First-principles data

formula & symmetry & system & functional & remark & result & experiment \\
\hline
Cu3PTe4 & I-42m & -2% biaxial strain in the (100) plane & GGA-PBEsol & - & density of states within about 0.2 eV of the Fermi energy 0.204 states/eV per atom; strain energy 4.471 meV per atom; mean in-plane stress (negative in compression) -1.431 GPa & - \\
Au1 In2 & Fm$\bar{3}$m, cubic & - & GGA-PBEsol & - & elastic stiffness c44 25.76 GPa; Poisson's ratio (Voigt–Reuss–Hill average) 0.360; polycrystalline longitudinal sound velocity 3.172 km s⁻¹; speed of sound (shear waves, polycrystal) 1.484 km s⁻¹; Debye temperature derived from elastic moduli 174.6 K & Debye temperature = 187 K (CaF2 type, calorimetric, from 1.4-4.2 K heat capacity, low-temperature calorimetry) \\
Ba1 Cl1 Sb1 & Cc, monoclinic & +1.5% strain applied along the [010] axis & GGA-PBE & - & V/N 38.4 Å^3/atom & - \\
ordered W$_{0.5}$Mo$_{0.5}$Te$_{2}$ & - & two-dimensional crystal, uniaxial ε = +3% along the shortest lattice translation & GGA-PBE & doubtful: the k-points may have missed a band edge, or a crossing of bands & electron affinity χ 3.88 eV & - \\
Ni5 Pd3 & I4/mmm, tetragonal & under biaxial strain of +1% in the (001) plane, other dimensions fixed & GGA-PBE & - & density of states within about 0.2 eV of the Fermi energy 1.698 states/eV per atom; spin polarisation of the electronic states near the Fermi level -81.01 %; maximum local spin moment 0.858 μ_B; strain energy 2.661 meV per atom; mean in-plane stress (negative in compression) 3.696 GPa & - \\
Co4 Ti1 W1 & F$\bar{4}$3m, cubic & - & GGA-PBEsol & - & density of states within about 0.2 eV of the Fermi energy 1.587 states/eV per atom; spin polarisation of the electronic states near the Fermi level -16.60 %; maximum local spin moment 0.424 μ_B & - \\
ordered W$_{0.375}$Mo$_{0.625}$N & Cm, monoclinic & +0.5% strain applied along the [001] axis & PET-OMat-S (machine-learned potential) & - & strain energy 0.309 meV per atom; axial stress under uniaxial loading (tensile positive) 2.687 GPa & - \\
Sc3InN4 & R-3m & - & LDA & - & V/N 11.3 Å^3/atom & - \\
α-quartz-type GaAsO$_{4}$ & P3$_{1}$21, trigonal & under biaxial strain of +1.6% in the (10$\bar{1}$0) plane, other dimensions fixed & GGA-PBEsol & - & computed minimum direct energy gap 3.211 eV & - \\
NiCoAl & F-43m & -2.25% biaxial strain in the (001) plane & PET-OMat-S (machine-learned potential) & - & strain energy 5.808 meV per atom; mean in-plane stress (negative in compression) -2.873 GPa & - \\
B8 FeO & P63/mmc & - & LDA & - & net spin moment 0.00 μ_B/atom & - \\
Bi2 Cl2 Ge1 Si1 & Pmm2, orthorhombic & - & PBEsol+D3(BJ) & doubtful & density of states within about 0.2 eV of the Fermi energy 0.326 states/eV per atom & - \\
N1 Ti2 & R$\bar{3}$m, rhombohedral & - & GGA-PBE & - & density of states within about 0.2 eV of the Fermi energy 0.795 states/eV per atom; avg. Fermi velocity v$_{F}$ 3.059 10⁵ m/s & - \\
B1 Ga2 N2 Sb1 & P3m1, trigonal & - & LDA & - & computed bandgap 0.00 eV & - \\
ordered InSb$_{0.75}$As$_{0.25}$ & P3m1, trigonal & - & PET-MAD-S 1.6 (machine-learned potential) & - & ΔH$_{f}$ -0.25 eV/atom & - \\
Ga2Al2N3As & Pm & +2% uniaxial strain along [100] & GGA-PBEsol & - & computed bandgap 0.00 eV & - \\